First-principles data

[RPBE] intergranular diffusion of O along the Σ9 (221)[11̄0] symmetric tilt boundary in fcc Cu (remark: the same calculation in r2SCAN missed its lab check): segregation energy from its most stable site in bulk Cu (negative if bound) = -0.76 eV
[PBEsol] interface diffusion of In along the Cu(111)‖3C-SiC(111) coincidence interface (Si-terminated 3C-SiC), 13:9 surface unit cells, twist angle 13.9°, in-plane strain in SiC of -1.4% and -1.4% (remark: the same calculation in r2SCAN missed its lab check; an idealized interface): segregation energy from its most stable site in bulk Cu (negative if bound) = -0.05 eV
[r2SCAN+rVV10] Mn diffusion along the coherent interface of Cu(111) with two sheets of h-BN, matched at 1:1 surface cells, rotated by 0°, BN strained by 0.7% and 0.7% (remark: the same calculation in r2SCAN missed its lab check; an idealized interface): segregation energy from its most stable site in bulk Cu (negative if bound) = -0.09 eV
[PBEsol] C diffusion along the Cu(111)/Ti-terminated TiN(111) coincidence interface, 4:3 surface unit cells, twist angle 30°, in-plane strain in TiN of -2.4% and -2.4% (remark: the same calculation in r2SCAN missed its lab check; an idealized interface): segregation energy from its most stable site in bulk Cu (negative if bound) = -2.19 eV